Simulation summary

Formula & Space group & Method & Result \\
\hline
Fe6MnNi4Pt3 & P4mm, #99 & PET-OMat-S (machine-learned potential) & G_Hill 88.78 GPa; polycrystalline Young's modulus (Hill) 227.8 GPa; C11 322.6 GPa; C12 46.16 GPa; C13 144.7 GPa; C33 261.0 GPa \\
Fe6PdPt3Ni4 & P1 & EAM (force field) & G_Hill 43.89 GPa; polycrystalline Young's modulus (Hill) 121.5 GPa; maximum phonon frequency at Γ (simulation cell) 272.0 cm⁻¹; energy relative to the composition-weighted average of Fe3Pt2Ni2 and Fe3Pd2Ni2 in their C2/m forms 9.365 meV atom⁻¹; isotropic Poisson ratio (VRH) 0.385; longitudinal sound speed in the polycrystalline material 4.322 km/s \\
CaLa2Pd2 & P4/mbm, #127 & PET-OMAD-S (machine-learned potential) & G_Hill 16.85 GPa; polycrystalline Young's modulus (Hill) 45.91 GPa; C11 66.71 GPa; C12 45.41 GPa; C13 49.84 GPa; C33 80.97 GPa \\
BaHBr2 & Pm & DFT-PBEsol & G_Hill 6.69 GPa; polycrystalline Young's modulus (Hill) 17.93 GPa; isotropic Poisson ratio (VRH) 0.339; longitudinal sound speed in the polycrystalline material 2.548 km/s; isotropic aggregate VS 1.256 km/s; elastic Debye temperature θD 136.4 K \\
Co2Ti3W & P4/mmm, #123 & SevenNet-0 (machine-learned potential) & G_Hill 14.24 GPa; polycrystalline Young's modulus (Hill) 41.59 GPa; C11 225.6 GPa; C12 150.1 GPa; C13 159.9 GPa; C33 199.1 GPa \\
ordered In0.5Ga0.5As0.5P0.5 & P1, #1 & DFT-HSE06 & G_Hill 30.52 GPa; polycrystalline Young's modulus (Hill) 79.12 GPa; energy relative to the composition-weighted average of InGaP2 and InGaAs2 in their Cmmm forms 4.243 meV atom⁻¹; isotropic Poisson ratio (VRH) 0.296; empirically estimated Vickers hardness 4.608 GPa; longitudinal sound speed in the polycrystalline material 4.720 km/s \\
Rb4K4Ag4As3P & Cm & PET-OMAD-S+D3(BJ) (machine-learned potential) & G_Hill 14.25 GPa; polycrystalline Young's modulus (Hill) 36.14 GPa; maximum phonon frequency at Γ (simulation cell) 302.9 cm⁻¹; energy relative to the composition-weighted average of RbKAgP and RbKAgAs in their P21/m forms 0.939 meV atom⁻¹; isotropic Poisson ratio (VRH) 0.268; longitudinal sound speed in the polycrystalline material 3.182 km/s \\
Cu5Ni4 & I4/mmm, #139 & MEAM (force field) & G_Hill 68.50 GPa; polycrystalline Young's modulus (Hill) 180.1 GPa; C11 276.3 GPa; C12 73.92 GPa; C13 136.4 GPa; C33 212.0 GPa \\
Co4MnPt4 & I4/mmm, #139 & SevenNet-0 (machine-learned potential) & G_Hill 53.48 GPa; polycrystalline Young's modulus (Hill) 146.6 GPa; C11 301.5 GPa; C12 114.6 GPa; C13 159.7 GPa; C33 227.0 GPa \\
CuPtW & P4/nmm, #129 & PET-OMat-S (machine-learned potential) & G_Hill 85.53 GPa; polycrystalline Young's modulus (Hill) 226.7 GPa; C11 397.5 GPa; C12 126.8 GPa; C13 159.8 GPa; C33 273.9 GPa \\
CuLu3MgRh3Zn & Pm, #6 & PET-OMAD-S (machine-learned potential) & G_Hill 34.78 GPa; polycrystalline Young's modulus (Hill) 94.11 GPa; maximum phonon frequency at Γ (simulation cell) 291.0 cm⁻¹; energy relative to the composition-weighted average of MgLu3Rh3Zn2 and MgLu3Rh3Cu2 in their Amm2 forms -2.905 meV atom⁻¹; isotropic Poisson ratio (VRH) 0.353; longitudinal sound speed in the polycrystalline material 3.862 km/s \\
O4SrTe & P2/c, #13 & MACE-MPA-0 (machine-learned potential) & G_Hill 33.48 GPa; polycrystalline Young's modulus (Hill) 88.81 GPa; isotropic Poisson ratio (VRH) 0.326; longitudinal sound speed in the polycrystalline material 5.043 km/s; isotropic aggregate VS 2.560 km/s; elastic Debye temperature θD 345.4 K \\
La2PtN2 & Fmmm & SevenNet-l3i5 (machine-learned potential) & G_Hill 37.18 GPa; polycrystalline Young's modulus (Hill) 100.3 GPa; C11 161.8 GPa; C12 87.86 GPa; C13 62.13 GPa; C33 260.3 GPa \\
BrCsF & I4/mmm, #139 & DFT (LDA) & G_Hill 10.52 GPa; polycrystalline Young's modulus (Hill) 28.09 GPa; isotropic Poisson ratio (VRH) 0.335; longitudinal sound speed in the polycrystalline material 3.025 km/s; isotropic aggregate VS 1.508 km/s; elastic Debye temperature θD 166.4 K \\
H6Na2Pd & Fm-3m, #225 & PET-OMat-S (machine-learned potential) & G_Hill 13.85 GPa; polycrystalline Young's modulus (Hill) 34.37 GPa; C11 39.55 GPa; C12 13.37 GPa; C44 14.38 GPa; isotropic Poisson ratio (VRH) 0.241 \\
Cu2O5Sr3 & Immm, #71 & MACE-MPA-0 (machine-learned potential) & G_Hill 57.18 GPa; polycrystalline Young's modulus (Hill) 144.6 GPa; isotropic Poisson ratio (VRH) 0.265; longitudinal sound speed in the polycrystalline material 5.741 km/s; isotropic aggregate VS 3.248 km/s; elastic Debye temperature θD 442.1 K \\